With HSE03, we obtain for ordered KBr₀.₅Cl₀.₅ (space group P4/mmm) (remark: doubtful: it includes the strain energy of another functional's geometry) an energy of mixing from KCl and KBr in the Fm-3m structure of 9.114 meV/atom.